{"compound": "aqueous-phase reaction of Zn(OH)(OSn(OH)₃)(H₂O)₂ with HF to give Sn(OH)₄ and ZnF(OH)(H₂O)₂", "system": "undissociated molecules at 1 mol/L in pure water, no explicit solvent", "method": "LC-ωPBE-D3(BJ)/SMD//B3LYP-D4", "remark": "checked against only a few measurements; the continuum hydrates HF too weakly", "free energy of reaction ΔGr (T = 25 °C) [kJ/mol]": -56.8}
{"compound": "the gas-phase reaction Ga(NEtMe) → Ga + NEtMe", "method": "ωB97M(2)//PBE0-D3(BJ)", "remark": "not checked against measurements", "enthalpy of bond dissociation at 298 K [kJ/mol]": 309.8}
{"compound": "Sr₄Ti₃O₁₀ member of the Ruddlesden-Popper homologous series", "system": "(001) film at -0.5% biaxial strain, space group Cmce, the ideal Ruddlesden-Popper cell's axes a ≤ b, single domain at 0 K and fixed strain", "method": "DFT-LDA", "remark": "the same calculation in r2SCAN+rVV10 missed its lab check", "minimum eigenvalue of the total (electronic + ionic) dielectric tensor": 37.5, "intermediate principal static relative permittivity": 133, "largest principal component of the total (electronic + ionic) static dielectric tensor": 139}
{"compound": "gas-phase dissociative electron attachment e⁻ + NiMe2 → NiMe + CH3⁻", "method": "r2SCAN-D4//ωB97X-D3(BJ)", "remark": "not checked against measurements; a ground state's spin is unsure", "thermochemical threshold at 0 K [eV]": 2.06}